r2SCAN+rVV10 predicts that Br6 Cs2 La1 Li1 (P-3m1) has a computed E_g of 4.53 eV.

r²SCAN gives B3 O8 P1 Sr1 (P3) (no spin) a computed E_g of 5.00 eV.

GGA-PBE predicts that Ag2GeTe2 (P-3m1) has a computed E_g of 0.24 eV.

r²SCAN gives Cd2 Mg3 Ni2 Zr5 (F-43m) a computed E_g of 0.00 eV.